[GGA-PBEsol] Ti8Fe2ZnCd (I4/mmm), -0.75% strain applied along the [001] axis: minimum optical phonon frequency ω_min at the Γ point (imaginary modes negative) = 106.8 1/cm
[PET-OMat-S (machine-learned potential)] MgGeS2 (R-3m) (remark: without LO-TO splitting): highest-frequency Γ mode without LO–TO splitting = 264 1/cm
[rMS-RPBEl] Nb4PdAg (Cmmm): volume per atom = 17 Å^3/atom
[r²SCAN] KAgCdS2 (P2/c): formation enthalpy = -0.8 eV/atom
[SCAN] Sc2SSe2 (Immm): hole effective mass m_h* harmonically averaged over directions = 0.332 m_e
[rev-vdW-DF2] Hf3Si5C8 (P3m1): calculated band gap = 0.7 eV
[GAM] HfZr2GeO8 (Cmm2): calculated band gap = 2.5 eV
[LDA] Sn2GeSe3 (P3m1): minimum optical phonon frequency ω_min at the Γ point (imaginary modes negative) = 37.00 1/cm
[r²SCAN] NbIr7 (Fm-3m): electrical resistivity at 300 K = 11 micro-ohm cm
[HISS] W2Ta (Cmcm): N(E) within ~0.2 eV of E_F = 0.369 states/eV per atom
[PET-MAD-S 1.6 (machine-learned potential)] Hf2NbAg (P4/mmm): compression modulus = 112 GPa
[PET-MAD-S 1.6 (machine-learned potential)] NbTiSi2 (Pmn2_1): polycrystalline shear modulus in the Voigt-Reuss-Hill approximation = 107.4 GPa, polycrystalline Young's modulus (Hill) = 263.8 GPa, Poisson's ratio (Voigt–Reuss–Hill average) = 0.228, polycrystalline longitudinal elastic wave velocity v_l = 7.471 km s⁻¹, transverse sound velocity v_t of the polycrystalline aggregate = 4.436 km s⁻¹, Debye temperature from elastic wave velocities = 593.3 K